Calculated properties

r2SCAN with HSE06 band edges run on CuBS2 [I-42d], Mg on Cu's site, in the growth that favours it most (remark: further charges may be stable) finished: defect formation energy with E_F halfway between the VBM and CBM = 1.74 eV
r2SCAN+rVV10 with HSE06 band edges run on aluminum antimonide, Mg-on-Al substitution, growth conditions giving the lowest defect formation energy finished: defect formation energy with E_F halfway between the VBM and CBM = 0.21 eV